rock-salt PbSe, manganese dopant on a lead site (MnPb) by r2SCAN+rVV10 -> number of unpaired electrons (q = 0) 5, Mn local moment for q = 0 (PAW sphere) 4.46 μ_B